DFT results

When RbLaMn4As4 (C2/m) ([010], [001] shear strain component = +6.75%) is calculated with WC (remark: doubtful), the N(E) within ~0.2 eV of E_F is 0.280 states/eV per atom. When Ti2SeS (Imm2) (-0.75% biaxial strain in the (100) plane) is calculated with DFT-LDA (remark: doubtful), the N(E) within ~0.2 eV of E_F is 0.192 states/eV per atom. When MgSn2ZnO4 (Pmmm) is calculated with MACE-MPA-0 (machine-learned potential) (remark: without LO-TO splitting), the highest-frequency Γ mode without LO–TO splitting is 460 cm-1. We ran GGA-PBE on Al3V2As3 (R32) (spin polarization neglected) and found that its N(E) within ~0.2 eV of E_F is 0.976 states/eV per atom. When rhombohedral graphite (C) (under biaxial strain of +0.75% in the (0001) plane) is calculated with GFN1-xTB (tight binding) (remark: without LO-TO splitting), the highest-frequency Γ mode without LO–TO splitting is 1452 cm-1. Experiment gives unstrained C (diamond, Fd-3m) a highest zone-centre phonon of 1332 cm⁻¹ (single crystal, T2g, Raman). We ran MACE-MPA-0 (machine-learned potential) on a sheet of Bi3SbS3Te3 (-2% biaxial strain in its plane) and found that its energy relative to the unstrained structure is 5.465 meV atom⁻¹ and its mean normal membrane stress (tension positive) is -1.474 N/m. When TiWRu2 (P4/mmm) is calculated with GGA-PBE, the N(E) within ~0.2 eV of E_F is 0.740 states/eV per atom and the mean magnitude of the group velocity on the Fermi surface is 4.359 10⁵ m/s. We ran r²SCAN on YLu2AlN4 (R3m) and found that its cell volume per atom is 12.4 A^3/atom. When InGaAl2N4 (Cm) (uniaxial [010] strain of +2.4%) is calculated with GGA-PBEsol, the maximum first-shell Ga–neighbour separation r_max is 2.013 Å and the ⟨ε_⊥⟩ is -0.639 %. We ran GGA-PBE on ZrGeSi4N8 (Pm) (-3.6% biaxial strain in (001), no Poisson relaxation) (remark: doubtful) and found that its hole conductivity effective mass (directional harmonic mean) is 1.308 m0. When ordered In0.75Al0.25As (Cc) is calculated with GGA-PBE, the cell volume per atom is 28.0 A^3/atom. We ran WC on YSc2In2N5 (R3m) and found that its hole conductivity effective mass (directional harmonic mean) is 0.418 m0. We ran PBE+D3(BJ) on ordered In0.25Ga0.75Te (P3m1) (under biaxial strain of +1.5% in the (0001) plane) and found that its cell volume per atom is 31.9 A^3/atom. When InGaAl2Sb4 (P-4m2) is calculated with GGA-PBE, the G_Hill is 26.10 GPa, the VRH Young's modulus is 65.62 GPa, the C11 is 84.80 GPa, the C12 is 17.80 GPa and the C13 is 32.72 GPa. When InSb (P4/nmm) (in the unit cell of InBi) is calculated with DFT-LDA (remark: doubtful), the N(E) within ~0.2 eV of E_F is 0.266 states/eV per atom and the mean magnitude of the group velocity on the Fermi surface is 6.004 10⁵ m/s. When hexagonal-diamond Ge (P63/mmc) (uniaxial [11-20] strain of +3%) is calculated with GFN1-xTB (tight binding), the energy relative to the unstrained structure is 5.483 meV atom⁻¹ and the uniaxial tensile stress (negative in compression) is 2.203 GPa.